Computed values

* clean Mo(110) surface, reaction HexSH → C6H13* + S* + H* (in which further bonds part too; HexSH = hexanethiol), 1.12 nm² supercell, gas pressure 10 Pa: transition-state theory on r²SCAN+rVV10 (remark: this method missed its lab check on sticking probabilities; crowded by its periodic images; other bonds change too; with estimated vibrations) log10 of the net turnover frequency in s⁻¹ at 150 °C, neglecting competing reactions 3.6, log10 of the net turnover frequency in s⁻¹ at 250 °C, neglecting competing reactions 4.3, log10 of the net turnover frequency in s⁻¹ at 350 °C, neglecting competing reactions 4.3, log10 of the net turnover frequency in s⁻¹ at 450 °C, neglecting competing reactions 4.3
* amorphous HfO2 with 6.7 OH per nm², reaction O-H* + Ru(tmm)(CO)3 → O-Ru(CO)3(tmm·H)* (Ru(tmm)(CO)3 = tricarbonyl(trimethylenemethane)ruthenium) at a full inhibitor layer of trimethoxy(propyl)silane (bound by Si(nPr)(OMe)3 + H* → SiC5H13O2* + CH4O; 2.5 per nm²), 1.19 nm² cell, gas at 10 Pa: transition-state theory on rev-vdW-DF2//r²SCAN+rVV10 (remark: not checked against measurements; from a constrained structure, not a true saddle; one patch of a glass that a learned potential made; the final products' energy is unknown; with estimated vibrations) log10 of the net turnover frequency in s⁻¹ at 150 °C, neglecting competing reactions -41.6, log10 of the net turnover frequency in s⁻¹ at 250 °C, neglecting competing reactions -34.0, log10 of the net turnover frequency in s⁻¹ at 350 °C, neglecting competing reactions -28.8
* amorphous Ta2O5 with 4.7 OH per nm², reaction O-H* + MoCl5 → O-MoCl4* + HCl at a full inhibitor layer of bis(dimethylamino)dimethylsilane (bound by SiMe2(NMe2)2 + H* → SiC4H12N* + C2H7N; 3.1 per nm²), less one molecule per cell,, 1.27 nm² cell, gas at 10 Pa: transition-state theory on rev-vdW-DF2//r²SCAN+rVV10 (remark: not checked against measurements; an unconfirmed saddle; one patch of a glass that a learned potential made; other bonds change too; the adsorbed precursor is ionized, so this holds only at about one per cell; the slab has a lower form; with estimated vibrations) log10 of the net turnover frequency in s⁻¹ at 250 °C, neglecting competing reactions 2.6, log10 of the net turnover frequency in s⁻¹ at 400 °C, neglecting competing reactions 1.7, log10 of the net turnover frequency in s⁻¹ at 550 °C, neglecting competing reactions 1.2
* SiOCH model surface of methylated a-SiO<sub>2</sub> (2.8 Si-CH<sub>3</sub>/nm², 1.4 OH/nm²), reaction O-H* + Mo(C6H6)2 → O-Mo(C6H6)(C6H6·H)*, 1.45 nm² supercell, gas pressure 10 Pa: transition-state theory on optB88-vdW//r²SCAN+rVV10 (remark: r2SCAN+rVV10 missed its lab check on sticking probabilities; a lower path may exist; a structure isn't fully relaxed; one patch of a glass that a learned potential made; the product can fall back, so it assumes a further step that takes 1 s; the slab may have a lower form) log10 of the net turnover frequency in s⁻¹ at 150 °C, neglecting competing reactions -6.4, log10 of the net turnover frequency in s⁻¹ at 250 °C, neglecting competing reactions -7.6, log10 of the net turnover frequency in s⁻¹ at 350 °C, neglecting competing reactions -8.6, log10 of the net turnover frequency in s⁻¹ at 450 °C, neglecting competing reactions -9.3
* clean Cu(111) surface, reaction Si(nBu)(OH)3 → C4H11O3Si* + H* (by O-H scission; Si(nBu)(OH)3 = butyltrihydroxysilane), 0.88 nm² supercell, gas pressure 10 Pa: transition-state theory on rev-vdW-DF2//r²SCAN+rVV10 (remark: this method missed its lab check on sticking probabilities; assumes that the H is carried off; crowded by its periodic images) log10 of the net turnover frequency in s⁻¹ at 150 °C, neglecting competing reactions -1.9, log10 of the net turnover frequency in s⁻¹ at 250 °C, neglecting competing reactions -1.9, log10 of the net turnover frequency in s⁻¹ at 350 °C, neglecting competing reactions -1.8, log10 of the net turnover frequency in s⁻¹ at 450 °C, neglecting competing reactions -1.8
* clean W(110) surface, reaction SiH2(NEt2)2 → SiH2(NEt2)* + NEt2* (SiH2(NEt2)2 = bis(diethylamino)silane), 1.13 nm² supercell, gas pressure 10 Pa: transition-state theory on optB88-vdW//r²SCAN+rVV10 (remark: r2SCAN+rVV10 missed its lab check on sticking probabilities; crowded by its periodic images; the product can fall back, so it assumes a further step that takes 1 s; with estimated vibrations) log10 of the net turnover frequency in s⁻¹ at 150 °C, neglecting competing reactions -2.4, log10 of the net turnover frequency in s⁻¹ at 250 °C, neglecting competing reactions -1.9, log10 of the net turnover frequency in s⁻¹ at 350 °C, neglecting competing reactions -1.6, log10 of the net turnover frequency in s⁻¹ at 450 °C, neglecting competing reactions -1.4
* clean Ru(0001) surface, reaction HfCp(NMe2)3 → Hf(C5H5)(NMe2)2* + NMe2* (HfCp(NMe2)3 = (cyclopentadienyl)tris(dimethylamido)hafnium) at a full inhibitor layer of 1,3-dimethylimidazol-2-ylidene (bound by IMe → C5H7N2* + ½ H2; 3.8 per nm²), 1.57 nm² supercell, gas pressure 10 Pa: transition-state theory on rev-vdW-DF2//r²SCAN+rVV10 (remark: not checked against measurements; a surface atom is drawn up, over an unknown barrier; from a constrained structure, not a true saddle; the final products' energy is unknown; with estimated vibrations) log10 of the net turnover frequency in s⁻¹ at 150 °C, neglecting competing reactions -67.6, log10 of the net turnover frequency in s⁻¹ at 250 °C, neglecting competing reactions -56.0, log10 of the net turnover frequency in s⁻¹ at 350 °C, neglecting competing reactions -48.1
* clean Pt(111) surface, reaction MoO2Cl2 → MoO2Cl* + Cl* at a full inhibitor layer of butanethiol (bound by BuSH → C4H9S* + ½ H2; 5.4 per nm²), 1.67 nm² supercell, gas pressure 10 Pa: transition-state theory on rev-vdW-DF2//r²SCAN+rVV10 (remark: not checked against measurements; from a constrained structure, not a true saddle; the product can fall back, so it assumes a further step that takes 1 s; the top may be a constrained point on the way into the layer; with estimated vibrations) log10 of the net turnover frequency in s⁻¹ at 250 °C, neglecting competing reactions -23.5, log10 of the net turnover frequency in s⁻¹ at 400 °C, neglecting competing reactions -21.1, log10 of the net turnover frequency in s⁻¹ at 550 °C, neglecting competing reactions -19.6
* amorphous TiO<sub>2</sub> surface bearing 4.1 OH groups per nm², reaction O-H* + Hf(NMe2)4 → O-Hf(NMe2)3* + HNMe2 (Hf(NMe2)4 = tetrakis(dimethylamido)hafnium), 1.46 nm² supercell, gas pressure 10 Pa: transition-state theory on HSE06-D3(BJ)//r²SCAN+rVV10 (remark: r2SCAN+rVV10 missed its lab check on sticking probabilities; one patch of a glass that a learned potential made) log10 of the net turnover frequency in s⁻¹ at 150 °C, neglecting competing reactions 4.1, log10 of the net turnover frequency in s⁻¹ at 250 °C, neglecting competing reactions 4.1, log10 of the net turnover frequency in s⁻¹ at 350 °C, neglecting competing reactions 4.0, log10 of the net turnover frequency in s⁻¹ at 450 °C, neglecting competing reactions 4.0
* TiN (100), bare, reaction Ru(EtCp)(dmpd) → Ru(EtCp)* + dmpd* (Ru(EtCp)(dmpd) = (2,4-dimethylpentadienyl)(ethylcyclopentadienyl)ruthenium) at a full inhibitor layer of 3-hexyne (bound by hexyne → C6H9* + ½ H2; 2.8 per nm²), 1.78 nm² supercell, gas pressure 10 Pa: transition-state theory on r²SCAN+rVV10 (remark: not checked against measurements; from a constrained structure, not a true saddle; the final products' energy is unknown; with estimated vibrations) log10 of the net turnover frequency in s⁻¹ at 150 °C, neglecting competing reactions -54.4, log10 of the net turnover frequency in s⁻¹ at 250 °C, neglecting competing reactions -44.3, log10 of the net turnover frequency in s⁻¹ at 350 °C, neglecting competing reactions -37.4
* 4H-SiC(0001) with 1 ML of H (one atop each surface Si), reaction Si-H* + MoO2Cl2 → Si-MoO2Cl* + HCl, 0.98 nm² supercell, gas pressure 10 Pa: transition-state theory on r²SCAN+rVV10 (remark: this method missed its lab check on sticking probabilities; a lower path may exist; on the hexagonally stacked one of this polytype's two terraces; with estimated vibrations) log10 of the net turnover frequency in s⁻¹ at 150 °C, neglecting competing reactions -29.3, log10 of the net turnover frequency in s⁻¹ at 250 °C, neglecting competing reactions -23.9, log10 of the net turnover frequency in s⁻¹ at 350 °C, neglecting competing reactions -20.1, log10 of the net turnover frequency in s⁻¹ at 450 °C, neglecting competing reactions -17.4
* amorphous Al<sub>2</sub>O<sub>3</sub> surface bearing 7.2 OH groups per nm², reaction O-H* + SiMe2(NMe2)2 → O-SiMe2(NMe2)* + HNMe2 (SiMe2(NMe2)2 = bis(dimethylamino)dimethylsilane), 1.11 nm² supercell, gas pressure 10 Pa: transition-state theory on r²SCAN+rVV10 (remark: this method missed its lab check on sticking probabilities; a higher saddle may lie on the way; one patch of a glass that a learned potential made; the slab has a lower form) log10 of the net turnover frequency in s⁻¹ at 150 °C, neglecting competing reactions 0.9, log10 of the net turnover frequency in s⁻¹ at 250 °C, neglecting competing reactions -0.3, log10 of the net turnover frequency in s⁻¹ at 350 °C, neglecting competing reactions -1.1, log10 of the net turnover frequency in s⁻¹ at 450 °C, neglecting competing reactions -1.6